First-principles data

With BLYP, we obtain for monoclinic LaRh (#11) a density of states within about 0.4 eV of the Fermi level of 0.500 states/eV per atom.

With r²SCAN, we obtain for tetragonal Pt5TeY (#123) (remark: doubtful: two programs disagree under PBEsol) a lattice constant c of 7.774 Å.

Calculations on CuAu-ordered CuGaSe2 with HSE yield a lowest optical phonon at the zone centre (negative if imaginary) of 67.80 cm⁻¹.

Calculations on orthorhombic AgAuCs2S4Ti (#21) (pressure: 1.5 GPa) with HISS+SOC yield a volume of 26.5 Å³/atom.

Calculations on tetragonal GaLuTi (#129) with r²SCAN yield a resistivity from phonons at 300 K (in the basal plane) of 63.26 μΩ cm, a resistivity from phonons at 300 K (along c) of 123.5 μΩ cm, an electron-phonon coupling constant λ of 0.488 and an electrons' mean free path at 300 K of 2.703 nm.

With rVV10, we obtain for SrPbCu2O2S2 (P3m1) (remark: without LO-TO splitting) a top optical phonon of 471 cm-1.

With HSE, we obtain for monoclinic BaMnOS (#11) (with the lattice vectors of BaCoSO) a net moment of 0.00 μB/atom.

Calculations on tetragonal Ni3RuY4 (#123) with r²SCAN yield a density of states within about 0.2 eV of the Fermi level of 0.525 states/eV per atom.